DFT results

crystal & symmetry & system & method & remark & result \\
\hline
ordered SnS0.75Se0.5Te0.75 & P3m1 & neutral S_Sn defect (site 1 of 4), 36-atom cell & HSE06+D3(BJ) & - & D(E) averaged from about 0.4 eV below to about 0.4 eV above EF 0.120 states/eV per atom \\
intermetallic NbPd9Ag2 & P4/mmm & Cd_Ag defect, 1 in 4 & DFT-r2SCAN & - & D(E) averaged from about 0.4 eV below to about 0.4 eV above EF 0.755 states/eV per atom \\
Mg7In & C2/m & neutral In-on-Mg antisite (next to 12 Mg), 32-atom cell & mBEEF & - & D(E) averaged from about 0.4 eV below to about 0.4 eV above EF 0.406 states/eV per atom \\
MnGaSi & I4/mmm & neutral Mn-on-Ga antisite, 30-atom cell & r2SCAN+rVV10 & - & D(E) averaged from about 0.4 eV below to about 0.4 eV above EF 0.509 states/eV per atom; near-EF spin polarization -4.42 %; total spin magnetic moment of the cell 4.752 Bohr magnetons; largest local spin magnetic moment μ_spin 3.906 Bohr magnetons \\
Zr2GaC (zirconium gallium carbide) & R3m & Li_Ga defect, 1 in 7 & DFT-HSE06 & - & D(E) averaged from about 0.4 eV below to about 0.4 eV above EF 0.352 states/eV per atom \\
L12 Fe3Ge & - & Na_Fe defect, 1 in 24 & DFT-r2SCAN & - & D(E) averaged from about 0.4 eV below to about 0.4 eV above EF 0.532 states/eV per atom; near-EF spin polarization -12.11 %; total spin magnetic moment of the cell 61.13 Bohr magnetons; largest local spin magnetic moment μ_spin 2.838 Bohr magnetons \\
intermetallic Hf3Cu2Zn3 & P-62m & neutral V_Cu defect, 24-atom cell & OFR2 & - & D(E) averaged from about 0.4 eV below to about 0.4 eV above EF 0.811 states/eV per atom \\
Zr3CuAl3Si2 (zirconium copper aluminum silicide) & P31m & neutral Zr_Cu defect, 54-atom cell & DFT-r2SCAN & - & D(E) averaged from about 0.4 eV below to about 0.4 eV above EF 0.474 states/eV per atom \\
Mg2In9Ga & P4/mmm & Sn substituting for In (site 1 of 4), 11.1% Sn & vdW-DF2 & - & D(E) averaged from about 0.4 eV below to about 0.4 eV above EF 0.509 states/eV per atom \\
intermetallic CaAgPb2 & P4/nmm & - & r2SCAN+SOC & - & D(E) averaged from about 0.4 eV below to about 0.4 eV above EF 0.455 states/eV per atom \\
intermetallic BaLa4 & I4/mmm & neutral V_La defect (next to 4 Ba and 8 La), 25-atom cell & r2SCAN+SOC & - & D(E) averaged from about 0.4 eV below to about 0.4 eV above EF 1.548 states/eV per atom \\
Sr2RuZnO6 (strontium ruthenium zinc oxide) & C2/m & - & BEEF-vdW & - & D(E) averaged from about 0.4 eV below to about 0.4 eV above EF 0.357 states/eV per atom; near-EF spin polarization 82.26 %; largest local spin magnetic moment μ_spin 1.296 Bohr magnetons \\
intermetallic MgZr6Sn & P-6m2 & Ga_Sn defect, 1 in 6 & DFT-r2SCAN & - & D(E) averaged from about 0.4 eV below to about 0.4 eV above EF 0.874 states/eV per atom \\
LaCu4Ga6 & P-6m2 & neutral Ga vacancy (12-fold site), 33-atom cell & HISS & - & D(E) averaged from about 0.4 eV below to about 0.4 eV above EF 0.232 states/eV per atom \\
1T-SiTe2 & P-3m1 & - & r2SCAN+D3(BJ) & - & D(E) averaged from about 0.4 eV below to about 0.4 eV above EF 0.397 states/eV per atom \\
Co2Ag3CuCa4O4S4 & C222 & - & DFT-PBEsol & doubtful: the average over energy may be far from the value at the Fermi level itself, and can even change the other way & D(E) averaged from about 0.4 eV below to about 0.4 eV above EF 0.418 states/eV per atom \\
ordered Hf0.5Zr0.5TaGe & I4mm & W_Ta defect, 1 in 10 & DFT-HSE06 & - & D(E) averaged from about 0.4 eV below to about 0.4 eV above EF 0.301 states/eV per atom \\
full-Heusler AlAu2Sc & - & neutral V_Au defect, 32-atom cell & HISS & - & D(E) averaged from about 0.4 eV below to about 0.4 eV above EF 0.350 states/eV per atom \\
La3PdGa3Ge2 (lanthanum palladium gallium germanide) & P-62m & Bi_Ge defect, 25% Bi & DFT-HSE06 & - & D(E) averaged from about 0.4 eV below to about 0.4 eV above EF 0.376 states/eV per atom \\
ordered Ba0.5Ca0.5ZnGa & P-3m1 & - & vdW-DF-cx & - & D(E) averaged from about 0.4 eV below to about 0.4 eV above EF 0.530 states/eV per atom \\
intermetallic LaAu9Zn3 & P-1 & - & DFT-r2SCAN & - & D(E) averaged from about 0.4 eV below to about 0.4 eV above EF 0.325 states/eV per atom \\
intermetallic Ru2Ni3Pt5Pd2 & Imm2 & - & HSE12 & doubtful: the cells may be in different spin or electronic states, so their differences needn't come from the stated change & D(E) averaged from about 0.4 eV below to about 0.4 eV above EF 0.443 states/eV per atom \\
Co2Al3Si & Fd-3m & - & BEEF-vdW & - & D(E) averaged from about 0.4 eV below to about 0.4 eV above EF 0.358 states/eV per atom \\
intermetallic Au3Ag2In3 & C2/m & neutral Au_In defect (next to 3 Ag, 5 Au and 2 In), 24-atom cell & OFR2 & - & D(E) averaged from about 0.4 eV below to about 0.4 eV above EF 0.320 states/eV per atom \\